Calculated properties

When rhombohedral Li2NaInCl6 (R3) is calculated with DFT-PBEsol, the static dielectric constant κ is 8.7.
We ran DFT-PBEsol on CsIrS2 (P-3m1) and found that its static dielectric constant κ is 12.4.